First-principles data

Formula  Space group  Theory  CBM effective mass [m0]
RbSbO(OH)4  P-1  r²SCAN  0.50
Na3Cr3GeO8  No. 166  r2SCAN+U  1.60
lithium chloride monoammoniate  No. 36  r2SCAN+rVV10  0.52
C20H13Cl2N3  No. 2  r2SCAN+rVV10  5.80
magnesium cadmium selenide (Mg2CdSe3)  No. 9  r2SCAN+rVV10  0.20
Cs2TlInI4  P2/m  r2SCAN+rVV10  0.48
Rb2CrCl3F  Immm  r2SCAN+U+rVV10  3.20
ruthenium iridium fluoride (RuIrF6)  No. 149  r²SCAN  45.00
potassium cadmium fluoride (K6CdF8)  No. 225  r²SCAN  0.62
BaGdAuSe2S  Cmcm  r2SCAN+rVV10  0.90
cesium chromium chloride (CsCr2Cl6)  No. 162  r2SCAN+U+rVV10  12.00
LAO  No. 2  r²SCAN  1.00